First-principles data

| Compound | Case | Method | Remark | E<sub>vac</sub> − E<sub>CBM</sub> [eV] |
|---|---|---|---|---|
| LaFI<sub>2</sub> | two-dimensional (2D) nanosheet, 2L, θ = 180°, I atop La | vdW-DF-cx | - | 3.87 |
| SnAt<sub>2</sub> | two-dimensional (2D) nanosheet, 2L, parallel, top-layer At over bottom-layer Sn | LDA | - | 4.15 |
| Ga<sub>2</sub>TeSe | two-dimensional (2D) nanosheet, 2L, θ = 180°, Se atop Ga | HSEsol | doubtful | 3.63 |
| LuOBr | two-dimensional (2D) nanosheet | HISS+SOC | - | 2.79 |
| GaInSSe<sub>2</sub> | two-dimensional (2D) nanosheet | rev-vdW-DF2 | doubtful | 4.51 |
| Ag<sub>2</sub>BrI | two-dimensional (2D) nanosheet | LDA | doubtful | 4.72 |
| In<sub>2</sub>Ca<sub>2</sub>S<sub>5</sub> | two-dimensional (2D) nanosheet, two monolayers in the same orientation, sulfur above sulfur | HSE06+D3 | - | 4.39 |
| GaAlSeS | sheet, two layers, parallel, Se over Se | LDA | doubtful | 3.68 |